HCOOH* → HCOO* + H* on Mo(110) precovered with 8.9 Cl/nm², 1.12 nm² cell
functional: rev-vdW-DF2
remark: this method missed its lab check on clean surfaces' barriers; the layer rearranges into a higher form than its reference, and a lower one may exist
transition-state energy relative to the adsorbed reactant: 0.50 eV
transition-state energy relative to the separately adsorbed products: 0.76 eV

amorphous SiO2 surface bearing 4.1 OH groups per nm², reaction O-[C6H15Si]* + MoCl5 → O-MoCl4* + [C6H15Si]Cl at a full inhibitor layer of butyl(dimethylamino)dimethylsilane (bound by SiMe2(nBu)(NMe2) + H* → SiC6H15* + C2H7N; 2.1 per nm²), less one molecule per cell,, 1.45 nm² cell, gas at 10 Pa
functional: transition-state theory on optB88-vdW//r2SCAN+rVV10
remark: not checked against measurements; one patch of a glass that a learned potential made; the slab has a lower form; with estimated vibrations
log10(r_net / s⁻¹) per site at 250 °C, competing reactions neglected: -12.6
log10(r_net / s⁻¹) per site at 400 °C, competing reactions neglected: -10.0
log10(r_net / s⁻¹) per site at 550 °C, competing reactions neglected: -8.4